| formula | symmetry | case | functional | result |
|---|---|---|---|---|
| Mg₃VO₄ | Cmmm, no. 65 | Ca at the Mg position (Ca_{Mg}) (site 1 of 2), 1 in 12 | HISS | computed largest spacing between adjacent energy levels near the Fermi level 3.622 eV; computed electronic gap between occupied and empty levels 3.622 eV; total spin moment per cell 0.000 μ_B; largest local magnetic moment (spin contribution) 2.425 μ_B |
| InGa₃P₄ | Amm2, no. 38 | - | HSE06 hybrid DFT | computed largest spacing between adjacent energy levels near the Fermi level 1.900 eV; computed electronic gap between occupied and empty levels 1.900 eV |